Calculated properties

Crystal & Symmetry & Case & Theory & Result \\
\hline
Zr$_6$PtPd(100) surface & I4/mmm & 7.0 Å film & r2SCAN meta-GGA & mean distance to the nearest neighbour 2.858 Å; distance between the film's outermost nuclei 4.759 Å; shortest distance between two atoms 2.746 Å \\
Ti$_5$AlPb$_2$(101) surface & I4/mcm & 11.6 Å film & r2SCAN meta-GGA & mean distance to the nearest neighbour 2.728 Å; distance between the film's outermost nuclei 10.37 Å; shortest distance between two atoms 2.598 Å \\
BaTiO$_3$(001) surface & C2/c & 11.9 Å film & HSE06 hybrid DFT & mean distance to the nearest neighbour 1.944 Å; distance between the film's outermost nuclei 10.68 Å; shortest distance between two atoms 1.729 Å \\
HfNbCS(11$\bar{2}$0) surface & P$\bar{6}$m2 & 5.0 Å film & DFT (PBEsol) & mean distance to the nearest neighbour 2.259 Å; distance between the film's outermost nuclei 3.815 Å; shortest distance between two atoms 2.139 Å \\
Ca3FeN3 & Cmcm & (001) surface, 12.4 Å film & DFT (PBEsol) & mean distance to the nearest neighbour 2.010 Å; distance between the film's outermost nuclei 9.935 Å; shortest distance between two atoms 1.739 Å \\
MoPd$_4$(10$\bar{1}$1) surface & R$\bar{3}$m & 4.7 Å film & r2SCAN meta-GGA & mean distance to the nearest neighbour 2.597 Å; distance between the film's outermost nuclei 4.515 Å; shortest distance between two atoms 2.411 Å \\
Nb$_2$Rh$_5$Pt$_5$(100) surface & C2/m & 10.4 Å film & r2SCAN meta-GGA & mean distance to the nearest neighbour 2.669 Å; distance between the film's outermost nuclei 10.12 Å; shortest distance between two atoms 2.601 Å \\
LaY$_4$Au$_5$ & - & (110) thin film, about 10 Å thick, with Ag for the outermost Au & DFT (PBEsol) & mean distance to the nearest neighbour 2.946 Å; height between the outermost atoms 7.800 Å; distance from a replaced site to the nearest atom of the rest of the film 2.939 Å \\
Ru$_3$CuAl$_6$(010) surface & Amm2 & 6.5 Å film & r2SCAN meta-GGA & mean distance to the nearest neighbour 2.518 Å; distance between the film's outermost nuclei 4.676 Å; shortest distance between two atoms 2.411 Å \\
Fr$_2$ScAgCl$_6$(110) surface & Fm$\bar{3}$m & 11.0 Å film & HSE06 hybrid DFT & mean distance to the nearest neighbour 2.746 Å; distance between the film's outermost nuclei 10.91 Å; shortest distance between two atoms 2.376 Å \\
LaCrOSe$_2$(010) surface & C2/m & 3.9 Å film & r2SCAN meta-GGA & mean distance to the nearest neighbour 2.202 Å; distance between the film's outermost nuclei 3.667 Å; shortest distance between two atoms 1.897 Å \\
Mo$_4$AlS$_8$(001) surface & I$\bar{4}$m2 & 4.8 Å film & r2SCAN meta-GGA & mean distance to the nearest neighbour 2.303 Å; distance between the film's outermost nuclei 2.873 Å; shortest distance between two atoms 2.290 Å \\
Hf$_2$NiSi$_2$(010) surface & C2/m & 3.8 Å film & r2SCAN meta-GGA & mean distance to the nearest neighbour 2.459 Å; distance between the film's outermost nuclei 2.432 Å; shortest distance between two atoms 2.344 Å \\
Na$_2$TiNi$_2$S$_4$(010) surface & C2/m & 3.5 Å film & DFT (PBEsol) & mean distance to the nearest neighbour 2.274 Å; distance between the film's outermost nuclei 4.239 Å; shortest distance between two atoms 2.121 Å \\
Ti$_2$Ge(10$\bar{1}$0) surface & P$\bar{6}$2m & 17.9 Å film & r2SCAN meta-GGA & mean distance to the nearest neighbour 2.603 Å; distance between the film's outermost nuclei 16.34 Å; shortest distance between two atoms 2.512 Å \\
RhCu$_4$Al$_5$ & - & (110) thin film, about 9 Å thick ({310} on the underlying cubic axes), with Ag for the outermost Cu & DFT (PBEsol) & mean distance to the nearest neighbour 2.538 Å; height between the outermost atoms 8.595 Å; distance from a replaced site to the nearest atom of the rest of the film 2.617 Å \\